{"compound": "Li₂ThN₂", "space_group": "P3̄m1", "experiment": "Li2ThN2 (P-3): density 6.95 g/cm³ (X-ray density)", "method": "r²SCAN", "mass per unit volume [g cm⁻³]": 7.00, "energy relative to competing phases [meV atom⁻¹]": -114, "atomization energy per atom [eV atom⁻¹]": 4.95}
{"compound": "SiO₂ with the CAN topology at 480 K and 3 bar", "system": "SF₆/N₂ mixture, 10% SF₆", "method": "The DFT code (rVV10)", "adsorption selectivity": 886}
{"compound": "BaCu₂Te₂", "space_group": "I4/mmm", "method": "r²SCAN+rVV10", "volume per atom [Å³/atom]": 25.4}
{"compound": "BaCI", "space_group": "P21/c", "method": "rev-vdW-DF2", "volume per atom [Å³/atom]": 36.0}